Relaxed structures from a DFT study of AlEt3 adsorbed on hydroxylated β-Ga2O3(010), with 5.8 terminal OH and 5.8 bridging OH per nm²

They can include metastable forms and reference structures, such as a clean host or a free molecule. Learned potentials proposed many of the starting structures, and made any amorphous part.

A slab (AlC6Ga48H47O88), relaxed in r2SCAN+rVV10 with the first 64 atoms held:
190
Lattice="11.595 0 0 -2.9132 11.8541 0 0 0 33" pbc="T T F"
H 0.086 2.013 5
H 5.877 2.017 5.003
H 3.481 5.823 5.08
H 9.279 5.826 5.08
H 0.776 6.104 5.14
H 6.575 6.106 5.142
H 3.143 9.469 5.338
H 8.938 9.467 5.337
O 2.661 6.245 5.365
O 8.458 6.245 5.366
O -0.102 5.953 5.536
O 5.697 5.956 5.538
O 2.764 10.25 5.752
O 8.56 10.249 5.751
O -0.211 1.915 5.909
O 5.583 1.913 5.912
H -0.789 7.461 6.334
H 5.008 7.463 6.335
H 4.661 0.448 6.402
H 10.461 0.448 6.402
H -1.98 11.414 6.382
H 3.818 11.414 6.382
H 4.384 3.201 6.571
H 10.173 3.206 6.567
Ga 0.117 4.928 7.009
Ga 5.914 4.929 7.009
Ga 2.827 6.977 6.999
Ga 8.624 6.977 7
O 1.466 0.061 7.066
O 7.263 0.061 7.067
O -1.32 7.886 7.054
O 4.476 7.888 7.054
O 1.3 11.826 7.138
O 7.098 11.827 7.137
O 1.547 3.789 7.156
O 7.344 3.789 7.156
O 4.306 3.982 7.152
O 10.102 3.982 7.155
O 1.374 8.075 7.207
O 7.172 8.075 7.207
Ga 1.709 9.922 7.244
Ga 7.506 9.922 7.244
Ga 1.116 1.959 7.26
Ga 6.912 1.959 7.261
Ga 2.921 4.041 8.534
Ga 8.717 4.042 8.535
Ga 4.236 1.048 8.644
Ga 10.034 1.049 8.644
O 2.686 2.036 8.598
O 8.483 2.036 8.598
O 0.06 5.902 8.586
O 5.857 5.903 8.587
O 2.857 5.961 8.554
O 8.654 5.961 8.554
Ga -0.029 7.827 8.558
Ga 5.768 7.827 8.558
O 0.17 9.835 8.603
O 5.967 9.835 8.604
Ga -1.381 10.825 8.586
Ga 4.416 10.825 8.587
O 2.834 9.941 8.747
O 8.632 9.941 8.747
O 0.025 1.931 8.768
O 5.823 1.93 8.769
O 4.153 3.978 10.044
O 9.947 3.983 10.05
O -1.292 7.878 10.041
O 4.503 7.884 10.039
O 1.542 3.845 10.131
O 7.337 3.852 10.133
Ga -0.034 4.838 10.07
Ga 5.762 4.843 10.075
Ga 2.896 7.005 10.067
Ga 8.695 7.004 10.072
O 1.33 8.014 10.14
O 7.127 8.016 10.138
O 4.277 0.045 10.188
O 10.07 0.052 10.19
Ga 1.329 1.866 10.219
Ga 7.125 1.871 10.222
Ga 1.551 9.99 10.216
Ga 7.347 9.996 10.21
O -1.4 11.812 10.157
O 4.395 11.814 10.158
Ga 2.986 4.035 11.555
Ga 8.777 4.049 11.564
O 0.057 5.901 11.573
O 5.843 5.911 11.577
O 2.818 5.954 11.579
O 8.608 5.965 11.591
Ga -0.128 7.816 11.57
Ga 5.671 7.825 11.558
O 0.093 9.795 11.649
O 5.888 9.801 11.648
Ga 4.355 1.055 11.736
Ga 10.144 1.074 11.733
O 0.171 1.922 11.738
O 5.965 1.923 11.741
O 2.779 2.054 11.658
O 8.568 2.07 11.659
O 8.506 9.942 11.742
Ga -1.474 10.81 11.713
Ga 4.319 10.816 11.715
O 2.71 9.935 11.752
O 4.294 4.019 12.995
O 10.081 4.019 13.003
O -1.407 7.839 13.024
O 4.381 7.842 13.025
Ga 0.08 4.891 13.094
Ga 5.874 4.919 13.109
Ga 2.798 6.947 13.116
Ga 8.604 6.953 13.143
O 1.635 3.9 13.162
O 7.418 3.923 13.178
O 1.256 7.943 13.172
O 7.045 7.944 13.162
Ga 1.446 9.946 13.239
Ga 7.25 9.977 13.226
O 4.273 0.016 13.256
O 10.058 0.045 13.255
Ga 1.402 1.887 13.254
Ga 7.198 1.908 13.261
O -1.432 11.822 13.262
O 4.356 11.837 13.257
Ga 3.204 3.962 14.5
Ga 9.004 4.003 14.525
Ga 5.532 7.87 14.504
O 0.015 1.98 14.63
O 5.808 1.964 14.639
O 2.78 2.144 14.628
O 8.578 2.175 14.624
O 2.823 5.853 14.647
O 0.101 5.95 14.616
Ga -0.308 7.846 14.556
O 0.043 9.688 14.581
O 5.839 9.713 14.567
O 8.623 5.885 14.678
O 5.856 5.986 14.654
O 8.544 9.892 14.719
Ga 4.208 1.008 14.824
Ga 10.003 1.034 14.83
O 2.767 9.886 14.78
Ga -1.402 10.797 14.813
Ga 4.413 10.843 14.818
H -0.02 2.743 15.235
H 5.741 2.748 15.218
H 5.386 5.441 15.342
H -0.359 5.461 15.341
H 3.298 6.332 15.359
H 9.156 6.413 15.361
H 2.226 10.334 15.486
H 8.015 10.279 15.457
H 3.57 8.459 15.707
O 4.551 4.045 15.818
O 10.327 4.047 15.873
O 4.239 7.781 15.94
O -1.432 7.483 15.986
O 1.546 11.808 16.266
O 7.362 11.849 16.278
H 7.151 8.123 16.384
H -1.84 8.23 16.434
O -1.225 11.536 16.437
O 4.601 11.657 16.4
H 1.539 8.037 16.481
H 0.858 0.068 16.743
H 6.677 0.163 16.72
H 4.306 4.111 16.747
H 0.688 11.642 16.695
H 6.509 11.703 16.721
H 10.026 4.08 16.786
C 7.305 8.268 17.467
H 8.162 8.952 17.547
H 6.165 5.202 17.616
C 1.41 8.224 17.56
H 0.512 8.843 17.654
H 2.772 9.886 17.817
H 3.541 5.39 17.884
H 7.624 7.298 17.856
Al 4.349 7.849 17.872
H 5.891 9.843 17.879
H 1.179 7.251 18.003
C 6.062 8.802 18.181
C 2.663 8.855 18.182
C 4.28 5.95 18.479
C 5.62 5.201 18.567
H 5.526 4.155 18.883
H 6.276 5.689 19.291
H 6.277 8.853 19.256
H 2.493 8.967 19.261
H 3.828 5.964 19.481

A slab (AlC6Ga48H47O88), relaxed in r2SCAN+rVV10 with the first 64 atoms held:
190
Lattice="11.595 0 0 -2.9132 11.8541 0 0 0 33" pbc="T T F"
H 0.086 2.013 5
H 5.877 2.017 5.003
H 3.481 5.823 5.08
H 9.279 5.826 5.08
H 0.776 6.104 5.14
H 6.575 6.106 5.142
H 3.143 9.469 5.338
H 8.938 9.467 5.337
O 2.661 6.245 5.365
O 8.458 6.245 5.366
O -0.102 5.953 5.536
O 5.697 5.956 5.538
O 2.764 10.25 5.752
O 8.56 10.249 5.751
O -0.211 1.915 5.909
O 5.583 1.913 5.912
H -0.789 7.461 6.334
H 5.008 7.463 6.335
H 4.661 0.448 6.402
H 10.461 0.448 6.402
H -1.98 11.414 6.382
H 3.818 11.414 6.382
H 4.384 3.201 6.571
H 10.173 3.206 6.567
Ga 0.117 4.928 7.009
Ga 5.914 4.929 7.009
Ga 2.827 6.977 6.999
Ga 8.624 6.977 7
O 1.466 0.061 7.066
O 7.263 0.061 7.067
O -1.32 7.886 7.054
O 4.476 7.888 7.054
O 1.3 11.826 7.138
O 7.098 11.827 7.137
O 1.547 3.789 7.156
O 7.344 3.789 7.156
O 4.306 3.982 7.152
O 10.102 3.982 7.155
O 1.374 8.075 7.207
O 7.172 8.075 7.207
Ga 1.709 9.922 7.244
Ga 7.506 9.922 7.244
Ga 1.116 1.959 7.26
Ga 6.912 1.959 7.261
Ga 2.921 4.041 8.534
Ga 8.717 4.042 8.535
Ga 4.236 1.048 8.644
Ga 10.034 1.049 8.644
O 2.686 2.036 8.598
O 8.483 2.036 8.598
O 0.06 5.902 8.586
O 5.857 5.903 8.587
O 2.857 5.961 8.554
O 8.654 5.961 8.554
Ga -0.029 7.827 8.558
Ga 5.768 7.827 8.558
O 0.17 9.835 8.603
O 5.967 9.835 8.604
Ga -1.381 10.825 8.586
Ga 4.416 10.825 8.587
O 2.834 9.941 8.747
O 8.632 9.941 8.747
O 0.025 1.931 8.768
O 5.823 1.93 8.769
O -1.285 7.878 10.044
O 4.51 7.88 10.041
O 1.542 3.85 10.134
O 7.338 3.853 10.134
O 4.149 3.978 10.056
O 9.945 3.988 10.055
Ga -0.034 4.846 10.082
Ga 5.76 4.843 10.076
Ga 2.902 7.004 10.066
Ga 8.7 7.009 10.063
O 1.333 8.009 10.137
O 7.128 8.012 10.136
O 4.278 0.048 10.188
O 10.07 0.049 10.186
Ga 1.329 1.873 10.216
Ga 7.123 1.876 10.219
Ga 1.547 9.989 10.213
Ga 7.344 9.992 10.211
O -1.403 11.816 10.155
O 4.391 11.82 10.154
O 2.776 2.06 11.65
Ga 2.983 4.046 11.574
Ga 8.775 4.061 11.57
O 0.048 5.889 11.598
O 5.834 5.889 11.589
O 2.818 5.96 11.58
O 8.603 5.977 11.586
Ga -0.113 7.809 11.572
Ga 5.681 7.812 11.565
O 0.097 9.799 11.641
O 5.889 9.803 11.639
Ga 4.352 1.06 11.733
Ga 10.147 1.071 11.723
O 0.169 1.93 11.743
O 5.96 1.942 11.747
O 8.57 2.069 11.653
O 2.707 9.931 11.745
O 8.502 9.936 11.74
Ga -1.478 10.798 11.701
Ga 4.317 10.805 11.7
O 10.053 4.033 13.025
O 4.39 7.841 13.011
O -1.403 7.856 13.018
O 4.266 4.006 13.056
Ga 0.062 4.878 13.133
Ga 5.852 4.872 13.117
Ga 2.792 6.975 13.109
Ga 8.598 7.008 13.104
O 10.076 0.046 13.247
Ga 1.429 1.872 13.232
Ga 7.223 1.894 13.232
O 1.629 3.91 13.173
O 7.428 3.914 13.181
O 1.236 7.947 13.157
O 7.034 7.976 13.155
Ga 1.439 9.963 13.234
Ga 7.229 9.975 13.227
O -1.418 11.807 13.248
O 4.38 11.826 13.236
O 4.292 0.04 13.26
Ga 3.119 4.007 14.543
Ga 8.975 3.991 14.547
Ga 5.468 7.872 14.532
O 0.048 2.007 14.631
O 2.815 2.142 14.578
O 8.598 2.146 14.62
O 2.87 5.921 14.627
Ga -0.305 7.846 14.551
O 0.048 9.692 14.588
O 5.823 9.716 14.594
O 5.888 2.003 14.695
O 0.066 5.942 14.651
O 5.938 5.937 14.656
O 8.534 5.953 14.663
O 2.745 9.885 14.744
O 8.527 9.905 14.724
Ga 10.047 1.04 14.81
Ga 4.26 1.055 14.825
Ga -1.403 10.793 14.804
Ga 4.376 10.826 14.799
H 6.89 5.909 14.923
H 3.379 6.425 15.333
H -0.418 5.491 15.391
H 9.078 6.437 15.363
H 6.423 1.814 15.486
H 0.467 2.255 15.482
H 2.196 10.298 15.453
H 7.997 10.293 15.457
O 9.994 4.339 16.026
O -1.438 7.544 15.979
O 4.427 7.507 16.008
O 4.005 4.069 16.208
H 4.665 4.778 16.2
O 10.241 0.024 16.289
O 1.544 11.834 16.265
O 4.462 11.784 16.326
H 0.994 3.774 16.432
H 3.989 8.251 16.43
O -1.255 11.55 16.425
H -1.722 8.307 16.488
H 10.171 3.643 16.665
H 0.684 11.72 16.705
H 6.464 11.77 16.72
H 1.661 2.15 16.781
H -2.108 11.829 16.784
H 3.61 11.791 16.787
H 1.853 6.641 16.868
C 1.382 3.112 17.229
H 5.988 2.678 17.509
H 11.011 2.353 17.947
Al 3.108 3.893 17.892
C 1.758 6.563 17.957
H 0.784 6.098 18.136
C 0.302 2.906 18.297
H 1.693 7.586 18.348
H 3.847 6.297 18.461
H 3.989 1.598 18.64
C 5.779 2.801 18.579
C 2.903 5.747 18.579
H -0.043 3.856 18.711
H 6.135 3.8 18.85
C 4.281 2.631 18.877
H 6.413 2.083 19.11
H 0.692 2.321 19.135
H 2.749 5.699 19.666
H 4.123 2.729 19.958

A slab (AlC6Ga48H47O88), relaxed in r2SCAN+rVV10 with the first 64 atoms held:
190
Lattice="11.595 0 0 -2.9132 11.8541 0 0 0 33" pbc="T T F"
H 0.086 2.013 5
H 5.877 2.017 5.003
H 3.481 5.823 5.08
H 9.279 5.826 5.08
H 0.776 6.104 5.14
H 6.575 6.106 5.142
H 3.143 9.469 5.338
H 8.938 9.467 5.337
O 2.661 6.245 5.365
O 8.458 6.245 5.366
O -0.102 5.953 5.536
O 5.697 5.956 5.538
O 2.764 10.25 5.752
O 8.56 10.249 5.751
O -0.211 1.915 5.909
O 5.583 1.913 5.912
H -0.789 7.461 6.334
H 5.008 7.463 6.335
H 4.661 0.448 6.402
H 10.461 0.448 6.402
H -1.98 11.414 6.382
H 3.818 11.414 6.382
H 4.384 3.201 6.571
H 10.173 3.206 6.567
Ga 0.117 4.928 7.009
Ga 5.914 4.929 7.009
Ga 2.827 6.977 6.999
Ga 8.624 6.977 7
O 1.466 0.061 7.066
O 7.263 0.061 7.067
O -1.32 7.886 7.054
O 4.476 7.888 7.054
O 1.3 11.826 7.138
O 7.098 11.827 7.137
O 1.547 3.789 7.156
O 7.344 3.789 7.156
O 4.306 3.982 7.152
O 10.102 3.982 7.155
O 1.374 8.075 7.207
O 7.172 8.075 7.207
Ga 1.709 9.922 7.244
Ga 7.506 9.922 7.244
Ga 1.116 1.959 7.26
Ga 6.912 1.959 7.261
Ga 2.921 4.041 8.534
Ga 8.717 4.042 8.535
Ga 4.236 1.048 8.644
Ga 10.034 1.049 8.644
O 2.686 2.036 8.598
O 8.483 2.036 8.598
O 0.06 5.902 8.586
O 5.857 5.903 8.587
O 2.857 5.961 8.554
O 8.654 5.961 8.554
Ga -0.029 7.827 8.558
Ga 5.768 7.827 8.558
O 0.17 9.835 8.603
O 5.967 9.835 8.604
Ga -1.381 10.825 8.586
Ga 4.416 10.825 8.587
O 2.834 9.941 8.747
O 8.632 9.941 8.747
O 0.025 1.931 8.768
O 5.823 1.93 8.769
O 4.512 7.884 10.043
O 1.537 3.85 10.129
O 7.338 3.853 10.129
O 4.146 3.973 10.052
O 9.943 3.988 10.051
Ga -0.038 4.846 10.077
Ga 5.756 4.834 10.065
Ga 2.902 7.013 10.063
Ga 8.698 7.002 10.071
O -1.288 7.878 10.057
O 1.33 8.011 10.141
O 7.131 8.014 10.137
O 4.271 0.045 10.186
O 10.079 0.048 10.191
Ga 1.322 1.872 10.219
Ga 7.13 1.867 10.219
Ga 1.547 9.988 10.211
Ga 7.352 9.994 10.215
O -1.404 11.815 10.156
O 4.396 11.811 10.157
O 8.568 2.058 11.645
Ga 2.97 4.046 11.566
Ga 8.765 4.051 11.561
O 0.048 5.896 11.59
O 5.852 5.897 11.567
O 2.822 5.961 11.571
O 8.629 5.981 11.599
Ga -0.125 7.811 11.586
Ga 5.695 7.815 11.563
O 0.094 9.789 11.643
Ga 4.35 1.075 11.721
Ga 10.145 1.068 11.737
O 0.163 1.936 11.744
O 5.963 1.929 11.732
O 2.769 2.063 11.653
O 5.899 9.801 11.651
O 2.709 9.937 11.743
O 8.516 9.921 11.749
Ga -1.472 10.808 11.709
Ga 4.324 10.807 11.711
O 4.258 4.031 13.022
O 10.046 4.01 13.002
O 4.409 7.833 13.014
Ga 0.056 4.859 13.102
Ga 5.859 4.875 13.076
Ga 2.833 6.941 13.114
Ga 8.64 6.989 13.142
O -1.35 7.823 13.129
O 4.268 0.055 13.244
Ga 1.418 1.893 13.243
O 1.632 3.917 13.159
O 7.402 3.882 13.156
O 1.286 7.933 13.164
O 7.054 7.944 13.174
Ga 1.451 9.992 13.223
Ga 7.246 9.968 13.236
O -1.438 11.829 13.249
O 10.082 0.043 13.265
Ga 7.199 1.883 13.25
O 4.362 11.822 13.256
Ga 8.98 3.974 14.521
Ga 5.491 7.877 14.536
O 0.04 9.718 14.524
O 0.016 2.028 14.617
O 5.807 1.972 14.637
O 8.576 2.141 14.608
O 2.773 2.167 14.63
Ga 3.173 4.007 14.555
O -0.047 5.882 14.636
O 5.938 5.933 14.637
Ga -0.082 7.809 14.555
O 5.841 9.711 14.583
O 2.819 5.909 14.663
O 8.524 5.891 14.658
O 8.549 9.849 14.727
O 2.743 9.912 14.73
Ga 4.2 1.029 14.824
Ga 10.021 1.041 14.839
Ga -1.414 10.786 14.788
Ga 4.394 10.819 14.82
H 7.575 5.946 14.921
H 5.79 2.725 15.252
H -0.554 5.358 15.327
H 5.407 5.422 15.322
H 0.331 2.413 15.445
H 3.33 6.419 15.36
H 8.026 10.227 15.469
H 2.21 10.323 15.454
O 4.548 4.106 15.855
O 10.142 4.114 15.956
O 4.441 7.497 16.003
H 1.327 4.244 16.098
O 10.291 0.007 16.29
O 1.513 11.834 16.273
O 0.08 7.833 16.423
O -1.245 11.55 16.407
O 4.594 11.57 16.434
H 4.084 8.235 16.509
H 0.118 8.765 16.677
H 0.647 11.705 16.7
H 6.519 11.715 16.724
H 6.68 0.085 16.768
H 4.232 4.267 16.751
H 9.777 4.515 16.754
H -2.104 11.8 16.773
H 8.989 6.838 16.975
C 1.532 4.109 17.173
H 2.309 3.341 17.281
H 2.762 5.893 17.385
H 2.409 9.258 17.465
H 0.613 3.674 17.576
C 1.857 5.455 17.827
Al 0.442 6.86 18.04
C 9.044 6.924 18.065
H 9.109 7.995 18.281
H 10.14 5.089 18.496
H 8.087 6.578 18.47
C 2.481 8.97 18.523
C -1.337 6.175 18.636
H 3.269 8.213 18.597
H 2.137 5.263 18.875
C 1.145 8.425 19.051
H 0.404 9.24 19.063
H 2.839 9.858 19.054
H -1.347 6.282 19.73
H 1.266 8.157 20.108

A slab (AlC6Ga48H47O88), relaxed in r2SCAN+rVV10 with the first 64 atoms held:
190
Lattice="11.595 0 0 -2.9132 11.8541 0 0 0 33" pbc="T T F"
H 0.086 2.013 5
H 5.877 2.017 5.003
H 3.481 5.823 5.08
H 9.279 5.826 5.08
H 0.776 6.104 5.14
H 6.575 6.106 5.142
H 3.143 9.469 5.338
H 8.938 9.467 5.337
O 2.661 6.245 5.365
O 8.458 6.245 5.366
O -0.102 5.953 5.536
O 5.697 5.956 5.538
O 2.764 10.25 5.752
O 8.56 10.249 5.751
O -0.211 1.915 5.909
O 5.583 1.913 5.912
H -0.789 7.461 6.334
H 5.008 7.463 6.335
H 4.661 0.448 6.402
H 10.461 0.448 6.402
H -1.98 11.414 6.382
H 3.818 11.414 6.382
H 4.384 3.201 6.571
H 10.173 3.206 6.567
Ga 0.117 4.928 7.009
Ga 5.914 4.929 7.009
Ga 2.827 6.977 6.999
Ga 8.624 6.977 7
O 1.466 0.061 7.066
O 7.263 0.061 7.067
O -1.32 7.886 7.054
O 4.476 7.888 7.054
O 1.3 11.826 7.138
O 7.098 11.827 7.137
O 1.547 3.789 7.156
O 7.344 3.789 7.156
O 4.306 3.982 7.152
O 10.102 3.982 7.155
O 1.374 8.075 7.207
O 7.172 8.075 7.207
Ga 1.709 9.922 7.244
Ga 7.506 9.922 7.244
Ga 1.116 1.959 7.26
Ga 6.912 1.959 7.261
Ga 2.921 4.041 8.534
Ga 8.717 4.042 8.535
Ga 4.236 1.048 8.644
Ga 10.034 1.049 8.644
O 2.686 2.036 8.598
O 8.483 2.036 8.598
O 0.06 5.902 8.586
O 5.857 5.903 8.587
O 2.857 5.961 8.554
O 8.654 5.961 8.554
Ga -0.029 7.827 8.558
Ga 5.768 7.827 8.558
O 0.17 9.835 8.603
O 5.967 9.835 8.604
Ga -1.381 10.825 8.586
Ga 4.416 10.825 8.587
O 2.834 9.941 8.747
O 8.632 9.941 8.747
O 0.025 1.931 8.768
O 5.823 1.93 8.769
O -1.288 7.881 10.041
O 4.507 7.876 10.041
O 1.542 3.847 10.136
O 7.338 3.848 10.132
O 4.148 3.979 10.055
O 9.946 3.981 10.051
Ga -0.035 4.838 10.071
Ga 5.76 4.838 10.07
Ga 2.899 7 10.073
Ga 8.7 7.007 10.065
O 1.331 8.012 10.136
O 7.131 8.012 10.138
O 4.277 0.049 10.188
O 10.072 0.05 10.189
Ga 1.327 1.872 10.224
Ga 7.124 1.871 10.217
Ga 1.547 9.992 10.212
Ga 7.348 9.994 10.215
O -1.402 11.817 10.157
O 4.393 11.817 10.154
Ga 2.983 4.043 11.576
Ga 8.777 4.049 11.564
O 0.045 5.896 11.575
O 5.841 5.89 11.578
O 2.809 5.958 11.591
O 8.605 5.965 11.582
Ga -0.115 7.816 11.565
Ga 5.681 7.811 11.562
O 0.091 9.804 11.646
O 5.893 9.794 11.64
Ga 4.348 1.062 11.733
Ga 10.154 1.067 11.733
O 0.173 1.93 11.75
O 5.959 1.94 11.743
O 2.775 2.064 11.663
O 8.573 2.063 11.655
O 2.706 9.932 11.741
O 8.507 9.944 11.748
Ga -1.476 10.816 11.716
Ga 4.321 10.796 11.696
O 4.266 4.014 13.042
O 10.065 4.032 13.017
O -1.413 7.842 13.012
O 4.395 7.822 13.012
Ga 0.072 4.89 13.1
Ga 5.859 4.865 13.094
Ga 2.791 6.966 13.129
Ga 8.598 6.976 13.109
O 1.237 7.947 13.149
Ga 7.218 1.881 13.227
O 1.625 3.906 13.191
O 7.433 3.913 13.17
O 7.049 7.965 13.165
Ga 1.438 9.963 13.232
Ga 7.246 9.973 13.239
O 4.378 11.817 13.231
O 4.273 0.043 13.258
O 10.072 0.042 13.255
Ga 1.419 1.892 13.269
O -1.43 11.828 13.266
Ga 8.984 3.979 14.534
Ga -0.313 7.849 14.534
Ga 5.481 7.873 14.526
O 8.569 2.146 14.622
O 2.806 2.159 14.635
Ga 3.163 4.003 14.564
O 5.956 5.934 14.639
O 0.093 5.962 14.614
O 0.031 9.684 14.583
O 5.829 9.713 14.576
O 0.028 1.967 14.655
O 5.872 1.979 14.666
O 2.87 5.912 14.657
O 8.566 5.916 14.69
O 2.74 9.874 14.726
Ga 4.242 1.044 14.835
Ga 10.011 1.028 14.829
O 8.535 9.914 14.754
Ga -1.4 10.81 14.822
Ga 4.373 10.809 14.788
H 6.897 5.892 14.935
H 0.006 2.724 15.269
H -0.338 5.47 15.354
H 3.368 6.414 15.367
H 9.132 6.443 15.361
H 2.199 10.317 15.433
H 6.383 1.922 15.489
H 8 10.339 15.47
H 4.967 4.796 15.808
O 10.293 4.052 15.86
O 4.332 4.092 16.04
O -1.444 7.495 15.975
O 4.443 7.529 16.005
O 1.567 11.758 16.216
O 7.301 11.83 16.278
H -1.824 8.259 16.418
H 4.064 8.297 16.443
O -1.185 11.554 16.439
O 4.492 11.691 16.353
H 7.058 4.137 16.477
H 1.531 4.379 16.524
H 0.72 11.656 16.686
H 6.436 11.696 16.7
H 0.938 0.151 16.758
H 9.987 4.087 16.772
H 3.632 11.761 16.791
C 7.257 4.42 17.527
H 8.141 5.073 17.52
C 1.384 4.601 17.596
H 0.477 5.216 17.64
H 5.923 6.1 17.785
H 2.736 6.274 17.795
H 6.048 1.62 17.894
H 3.451 1.747 17.877
Al 4.256 4.184 17.944
H 7.538 3.492 18.032
H 1.157 3.641 18.072
C 6.034 5.082 18.183
C 2.612 5.269 18.221
C 4.085 2.312 18.576
C 5.413 1.575 18.786
H 5.295 0.515 19.039
H 6.255 5.222 19.248
H 2.415 5.43 19.287
H 3.52 2.303 19.518
H 5.995 2.035 19.59

A slab (Ga48H32O88), relaxed in r2SCAN+rVV10 with the first 64 atoms held:
168
Lattice="11.595 0 0 -2.9132 11.8541 0 0 0 29" pbc="T T F"
H 0.086 2.013 5
H 5.877 2.017 5.003
H 3.481 5.823 5.08
H 9.279 5.826 5.08
H 0.776 6.104 5.14
H 6.575 6.106 5.142
H 3.143 9.469 5.338
H 8.938 9.467 5.337
O 2.661 6.245 5.365
O 8.458 6.245 5.366
O -0.102 5.953 5.536
O 5.697 5.956 5.538
O 2.764 10.25 5.752
O 8.56 10.249 5.751
O -0.211 1.915 5.909
O 5.583 1.913 5.912
H -0.789 7.461 6.334
H 5.008 7.463 6.335
H 4.661 0.448 6.402
H 10.461 0.448 6.402
H -1.98 11.414 6.382
H 3.818 11.414 6.382
H 4.384 3.201 6.571
H 10.173 3.206 6.567
Ga 0.117 4.928 7.009
Ga 5.914 4.929 7.009
Ga 2.827 6.977 6.999
Ga 8.624 6.977 7
O 1.466 0.061 7.066
O 7.263 0.061 7.067
O -1.32 7.886 7.054
O 4.476 7.888 7.054
O 1.3 11.826 7.138
O 7.098 11.827 7.137
O 1.547 3.789 7.156
O 7.344 3.789 7.156
O 4.306 3.982 7.152
O 10.102 3.982 7.155
O 1.374 8.075 7.207
O 7.172 8.075 7.207
Ga 1.709 9.922 7.244
Ga 7.506 9.922 7.244
Ga 1.116 1.959 7.26
Ga 6.912 1.959 7.261
Ga 2.921 4.041 8.534
Ga 8.717 4.042 8.535
Ga 4.236 1.048 8.644
Ga 10.034 1.049 8.644
O 2.686 2.036 8.598
O 8.483 2.036 8.598
O 0.06 5.902 8.586
O 5.857 5.903 8.587
O 2.857 5.961 8.554
O 8.654 5.961 8.554
Ga -0.029 7.827 8.558
Ga 5.768 7.827 8.558
O 0.17 9.835 8.603
O 5.967 9.835 8.604
Ga -1.381 10.825 8.586
Ga 4.416 10.825 8.587
O 2.834 9.941 8.747
O 8.632 9.941 8.747
O 0.025 1.931 8.768
O 5.823 1.93 8.769
O 4.147 3.982 10.049
O -1.288 7.876 10.042
O 4.507 7.881 10.041
O 7.338 3.849 10.139
O 1.539 3.85 10.131
O 9.948 3.983 10.052
Ga -0.035 4.846 10.08
Ga 5.76 4.84 10.073
Ga 2.902 7.003 10.072
Ga 8.696 7.006 10.064
O 1.333 8.011 10.139
O 7.128 8.014 10.135
O 4.278 0.047 10.19
O 10.071 0.049 10.187
Ga 1.328 1.874 10.215
Ga 7.122 1.873 10.227
Ga 1.554 9.991 10.217
Ga 7.342 9.992 10.208
O -1.402 11.818 10.151
O 4.393 11.818 10.158
O 2.775 2.059 11.645
Ga 2.977 4.05 11.566
Ga 8.785 4.043 11.57
O 0.046 5.893 11.596
O 5.848 5.899 11.576
O 2.808 5.965 11.589
O 8.61 5.959 11.581
Ga -0.113 7.809 11.564
Ga 5.675 7.816 11.564
O 0.1 9.79 11.647
O 5.881 9.805 11.642
Ga 4.354 1.062 11.736
Ga 10.143 1.068 11.725
O 0.161 1.938 11.744
O 8.57 2.068 11.665
O 8.506 9.937 11.734
Ga -1.471 10.798 11.691
Ga 4.315 10.819 11.714
O 5.969 1.926 11.753
O 2.712 9.93 11.752
O 4.28 4.019 13
O 10.075 4.02 13.024
O 4.384 7.816 13.02
O -1.406 7.856 13.006
Ga 0.081 4.882 13.13
Ga 5.857 4.894 13.107
Ga 2.791 6.939 13.146
Ga 8.6 6.996 13.09
O 7.048 7.979 13.133
O 10.076 0.031 13.243
Ga 1.424 1.899 13.222
O 1.642 3.913 13.165
O 7.422 3.911 13.213
O 1.243 7.939 13.185
Ga 1.446 9.953 13.242
Ga 7.236 9.961 13.216
O -1.423 11.82 13.226
O 4.274 0.022 13.251
Ga 7.203 1.9 13.281
O 4.364 11.834 13.265
Ga 8.997 3.991 14.545
Ga -0.317 7.843 14.537
Ga 5.47 7.869 14.533
O 2.786 2.135 14.589
O 8.629 2.147 14.621
Ga 3.224 3.975 14.551
O 5.976 5.979 14.631
O 0.027 9.693 14.601
O 5.832 9.702 14.578
O 0.096 1.97 14.722
O 5.831 1.957 14.679
O 0.07 5.945 14.656
O 2.884 5.877 14.682
O 8.56 5.944 14.659
O 8.534 9.89 14.745
Ga 4.219 1.017 14.821
Ga 10.058 1.022 14.808
O 2.739 9.901 14.755
Ga -1.413 10.809 14.775
Ga 4.388 10.815 14.814
H 6.926 5.937 14.899
H 5.675 2.767 15.221
H 9.117 6.452 15.344
H 0.667 1.648 15.449
H -0.431 5.468 15.373
H 3.405 6.402 15.365
H 7.988 10.329 15.444
H 2.199 10.322 15.471
O 4.425 3.828 15.946
O 10.03 4.33 16.029
O -1.468 7.548 15.967
O 4.419 7.525 16.017
H 4.752 4.68 16.252
H -1.933 8.333 16.271
O -1.394 11.809 16.289
O 1.484 11.795 16.26
O 7.334 11.838 16.281
H 3.989 8.298 16.396
O 4.603 11.545 16.44
H 10.378 3.553 16.473
H 6.747 0.197 16.726
H -2.244 11.735 16.75
H 0.629 11.702 16.707
H 6.444 11.698 16.66
